Simulation summary

OH-terminated amorphous HfO$_{2}$ (6.7 OH nm⁻²), MoO2Cl2 adsorbed on a full inhibitor layer of ethanol (bound by EtOH + OH* → C2H5O* + H2O; 5.9 per nm²), less one molecule per cell,, simulation cell cross-section 1.19 nm² by r2SCAN+rVV10 (remark: one patch of a glass that a learned potential made) → shortest distance from the molecule's O to the surface's Hf 2.28 Å, shortest distance from the molecule's Mo to the surface's O 2.00 Å, height of the precursor's Mo above the undisturbed layer's top heavy atom -3.7 Å, net Bader charge of the adsorbed molecule -0.30 e